Simulation summary

isolated Sb⁰–Pb⁰ atom pair, most stable electronic state found within the spin-unrestricted approach by scalar-relativistic r²SCAN → twice the total spin projection (2S_z) at 0.4 Å 3, twice the total spin projection (2S_z) at 0.45 Å 3, twice the total spin projection (2S_z) at 0.5 Å 3, twice the total spin projection (2S_z) at 0.6 Å 5, twice the total spin projection (2S_z) at 0.7 Å 3, twice the total spin projection (2S_z) at 0.8 Å 3
amorphous In-Zn oxide (In:Zn = 1:2), O atom (bonded to 3 In and 1 Zn; 2.93 Å from the defect) at an O vacancy (charge 0; the missing O was bonded to 2 In and 3 Zn; nearest metals Zn at 2.0 Å, In at 2.0 Å, Zn at 2.1 Å, In at 2.2 Å and Zn at 2.5 Å) by r2SCAN (remark: such values missed their lab check; a learned potential made the glass; it may ionize in a larger cell) → nuclear quadrupole coupling constant C_Q of ¹⁷O -2.23 MHz, electric-field-gradient (EFG) asymmetry η 0.80
[111] asymmetric tilt GB, 8.9°, (0 1 -1)/(1 5 -6), in fcc Cu by PBEsol + Landauer transport (remark: the same calculation in r2SCAN missed its lab check; a lower structure may exist; may depend on the cell's size; may not be converged) → RA product 0.0539 fΩ m², R̄ (incident from (0 1 -1) grain) 6.15 %, R̄ (incident from (1 5 -6) grain) 5.73 %, Landauer G/A 1.102 ×10¹⁵ S/m²
hydroxylated anatase TiO2(001), with 4.7 terminal OH per nm², after replacing 0.8 OH per nm² by F, reaction OH(surface) + HF(g) → F(surface) + H2O(g), 1.28 nm² cell by HSE06//r²SCAN+rVV10 (remark: not checked against measurements) → cumulative average reaction energy up to this coverage, starting from zero -0.48 eV
amorphous SiO2 surface with an OH density of 4.1 nm⁻², reaction O-H* + BCl3 → O-BCl2* + HCl, supercell area 1.45 nm², p_gas = 10 Pa by transition-state theory on rev-vdW-DF2//r²SCAN+rVV10 (remark: not checked against measurements; one patch of a glass that a learned potential made; the slab has a lower form) → Arrhenius activation energy for desorption of the gaseous product at 250 °C 0.25 eV, log10 of the first-order rate constant for desorption of the gaseous product in s⁻¹ at 250 °C 12.9
NH2/NH-terminated β-Si3N4(0001) (6.0 NH2/nm², 6.0 NH/nm²), etch step (*N)SiF3 + MeOH(g) → *NH + SiF3(OCH3)(g) (MeOH breaking the last Si-N back bond; once the site has reacted with 2 HF; the site also has a dative bond), 1.50 nm² supercell by HSE06-D3(BJ)//r²SCAN+rVV10 with a CCSD(T) cluster correction (remark: not checked against measurements; the reference surface relaxed to a lower form) → E_ads of the reactant (negative if bound) -0.55 eV, overall reaction energy (isolated reactants to isolated products) -0.31 eV, relative energy of the adsorbed product state (separated reactants = 0) -1.04 eV, desorption energy of the gas-phase product 0.73 eV
step in which adsorbed N2H4 and adsorbed Br react to give adsorbed NH2NH and adsorbed HBr on W(110) by harmonic transition-state theory on rev-vdW-DF2 (remark: this method missed its lab check on barriers; a lower path, on which other bonds change too, may exist) → log10 of the forward rate constant in s⁻¹ at 200 °C, per site at unit coverages -8.0, log10 of the forward rate constant in s⁻¹ at 300 °C, per site at unit coverages -4.1, log10 of the forward rate constant in s⁻¹ at 400 °C, per site at unit coverages -1.4, log10 of the reverse rate constant in s⁻¹ at 300 °C, per site at unit coverages 4.2
hydroxylated α-Al2O3(0001) surface with 15.3 bridging OH groups per nm², band of the bend of OH bonded to two Al (one mode per cell) at the reacting site after the step O-HfCl3* + H2O → O-HfCl2(OH)* + HCl (earlier: HfCl4 binds at O-H and loses Cl as HCl), 1.4 nm² supercell by r²SCAN+rVV10 (remark: such values missed their lab check in r2SCAN+rVV10; the product may have lower forms) → ν̃_harm 973 1/cm, harmonic frequency ω of the deuterated analog (D for H) 733 1/cm
single Ru adatom at an A step (square microfacet) of Ru(0001) whose edge carries Mg in every third site by transition-state theory on RPBE with PBEsol's prefactor (remark: the same calculation in r2SCAN+rVV10 missed its lab check on barriers; the adatom is metastable, as it's lower once it enters or rearranges the surface; the added element's arrangement is assumed) → intralayer hop rate per path on the terrace, 25 °C 0.015 s⁻¹, intralayer hop rate per path on the terrace, 100 °C 11 s⁻¹, intralayer hop rate per path on the terrace, 250 °C 22000 s⁻¹, intralayer hop rate per path on the terrace, 400 °C 1.4e+06 s⁻¹
CuAu-ordered Ga0.5Al0.5As (P-4m2), substitutional Ta on the Ga site (TaGa), ordered alloy, under the most favorable growth conditions for the defect, Δμ_Ta = -0.93 eV and Δμ_Ga = -0.57 eV relative to the elemental phases by r²SCAN with HSE06 band edges (remark: not checked against measurements) → defect formation energy of the +2 charge state for E_F at the valence band edge 1.53 eV, defect formation energy of the +1 charge state for E_F at the valence band edge 1.87 eV, defect formation energy of the 0 charge state for E_F at the valence band edge 2.72 eV, ΔH_f (E_F = E_VBM + E_g/2) 2.72 eV
amorphous multicomponent oxide with In, Ga and Zn cations in a mole ratio of 1:1:2, O atom (neighbours Zn at 1.87 Å (which has 4 O), Zn at 1.92 Å (4 O), In at 2.12 Å (5 O); 3.22 Å from the defect) at an O vacancy (charge +2; the missing O was bonded to 1 In, 1 Ga and 2 Zn; nearest metals Zn at 2.4 Å, Zn at 2.4 Å, Ga at 2.6 Å, Zn at 3.3 Å and Ga at 3.4 Å) by r²SCAN with half a core hole (remark: such values missed their lab check; a learned potential made the glass; includes a lasting rearrangement of the glass) → O K-edge absorption onset shift relative to the same atom without the defect -0.68 eV, O K-edge XANES centroid shift (same atom, with defect minus without) -0.25 eV
wurtzite AlN (P63mc), Si on N's site by DD-RSH-CAM (remark: an unsure finite-size correction; this method missed its lab check) → (2+/5+) transition level above the valence band 2.07 eV, (2+/5+) transition level below the conduction band 4.33 eV
isolated B⁰–Os⁰ atom pair, most stable electronic state found within the spin-unrestricted approach by scalar-relativistic r²SCAN → twice the total spin projection (2S_z) at 0.5 Å 1, twice the total spin projection (2S_z) at 0.6 Å 1, twice the total spin projection (2S_z) at 0.7 Å 1, twice the total spin projection (2S_z) at 0.8 Å 1, twice the total spin projection (2S_z) at 0.9 Å 1, twice the total spin projection (2S_z) at 1 Å 1
reaction Ni(PF3)4* → Ni(PF3)3* + PF3* on Al/Ni-terminated NiAl(110) precovered with 4.9 Al(CH3) per nm², 1.64 nm² surface supercell by harmonic transition-state theory on r²SCAN+rVV10//rev-vdW-DF2 (remark: the same calculation in rev-vdW-DF2 missed its lab check on clean surfaces' barriers; any barrier to entering the layer is left out; only an estimate, as no saddle converged) → log10 of the reactive sticking probability at 300 °C, assuming no blocking by the layer -5.2
am-InGaZnO4, H atom (neighbours Zn at 1.62 Å (which has 2 O); nearest O at 2.93 and 2.94 Å; H at 1.80 Å) with the most spin in its sphere at an O vacancy holding two H (charge +1; as two H on metals; the missing O was bonded to 1 Ga and 2 Zn; nearest metals Zn at 1.7 Å, Zn at 2.6 Å, Ga at 3.5 Å, Zn at 3.5 Å and Zn at 3.5 Å) by HSE06 on r²SCAN geometries (remark: a learned potential made the glass; this form is never the stable one in HSE06) → ¹H isotropic hyperfine coupling constant 751 MHz, ¹H hyperfine coupling tensor principal component (smallest in magnitude) 747 MHz, principal value of A(¹H) with the second-largest magnitude 750 MHz, principal ¹H hyperfine coupling constant of greatest magnitude 756 MHz
gaseous HI, name: hydrogen iodide by binary-encounter-Bethe (BEB) theory on Hartree-Fock orbitals with an ωB97M-V threshold (remark: not checked against measurements) → total ionization cross section at an incident electron energy of 100 eV 5.28 Å², total ionization cross section at an incident electron energy of 200 eV 3.79 Å², total ionization cross section at an incident electron energy of 500 eV 2.06 Å², total ionization cross section at an incident electron energy of 1000 eV 1.21 Å²
interstitial Ba in amorphous InGaZnO4, charge state q = +2, electron chemical potential at midgap, average over the cells' most stable sites by r²SCAN+rVV10 on r²SCAN geometries (remark: not checked against measurements; a learned potential made the glass) → heat of solution relative to bulk Ba -6.04 eV, solution energy relative to a free barium atom -8.24 eV
Ru(CO)4* ⟶ Ru(CO)3* + CO* dissociation on the mixed Ru/Si-terminated (110) facet of RuSi (CsCl type) by harmonic transition-state theory on optB88-vdW//rev-vdW-DF2 (remark: the same calculation in rev-vdW-DF2 missed its lab check on barriers; an earlier saddle may be higher; it probably has a faster way to split; no saddle was found on the path) → decadic logarithm of the forward rate coefficient in s⁻¹ at 200 °C 10.1, decadic logarithm of the forward rate coefficient in s⁻¹ at 300 °C 10.7, decadic logarithm of the forward rate coefficient in s⁻¹ at 400 °C 11.2, log10 of the reverse rate constant in s⁻¹ at 300 °C, per site at unit coverages 7.2, log10 of the reactive sticking coefficient at 300 °C 0.0
H/Si(100)-(2×1) at one H per dimer atom, SiCl4 adsorbed, 1.18 nm² surface unit cell by transition-state theory on HSE06-D3(BJ)//r²SCAN+rVV10 (remark: not checked against measurements) → log10 k_des (k_des in s⁻¹) for desorption of the intact molecule at 150 °C 11.5, log10 k_des (k_des in s⁻¹) for desorption of the intact molecule at 250 °C 12.3, log10 k_des (k_des in s⁻¹) for desorption of the intact molecule at 350 °C 12.8, log10 k_des (k_des in s⁻¹) for desorption of the intact molecule at 450 °C 13.2
gas-phase dissociation SiMe2(OMe)⁻ → SiMe2 + OCH3⁻ by ωB97M-V//ωB97X-D3(BJ) (remark: not checked against measurements) → ΔE_diss(0 K) 3.16 eV
gaseous VMe4⁺, singlet, cation of: tetramethylvanadium by ωB97X-D3(BJ) → net Hirshfeld charge on the V atom 0.60 e, net charge on each methyl ligand from Hirshfeld population analysis 0.10 e
elementary step CNH2* → NH2* + C* on NiSi2(111) with Si termination by optB88-vdW//rev-vdW-DF2 (remark: not checked against measurements) → reaction energy for separately adsorbed reactants and products -0.17 eV
m-HfO2, B in an interstitial position (B_{i}), charge -2, spin 1/2, about C1 symmetry, nucleus: Hf with 7 O at 2.02 to 2.40 Å and 1 B at 2.66 Å, 2.66 Å from the atom with the most spin by HSE06 (remark: hardly checked against measurements for such a metal; this charge is never the stable one; the orbital term is left out, and may be large; the isotropic part lacks core polarization) → isotropic component of the ¹⁷⁷Hf hyperfine tensor 30.6 MHz, b(¹⁷⁷Hf) in A∥ = a + 2b 2.06 MHz
amorphous multicomponent oxide with In, Ga and Zn cations in a mole ratio of 5:1:6, O atom (bonded to 3 In; to 4 In without the defect; 2.69 Å from the defect) at an O vacancy (charge 0; the missing O was bonded to 1 In, 1 Ga and 1 Zn; nearest metals Ga at 1.5 Å, Zn at 1.7 Å, In at 2.4 Å, Zn at 3.2 Å and In at 3.7 Å) by r2SCAN (remark: not checked against measurements; a learned potential made the glass; with the core hole its sign may differ) → O 1s BE shift (initial state only) vs. mean O BE of the defect-free film -0.16 eV, initial-state O 1s core-level shift (CLS) from the same atom's binding energy in the pristine structure -0.15 eV